Task: estimate the r2SCAN meta-GGA result for Mo2OsB2 [Pnnm].
Answer: magnetization M 0.00 μ_B/atom

Task: estimate the r2SCAN meta-GGA result for PbHf2O5 [Amm2].
Answer: magnetization M 0.00 μ_B/atom